Calculated properties

| Crystal | System | Method | Minimum C-Ru-C angle [°] | Widest C–Ru–C angle [°] |
|---|---|---|---|---|
| gaseous RuBr2(CO)3 | name: dibromotricarbonylruthenium | ωB97X-D3(BJ) | 91 | 98 |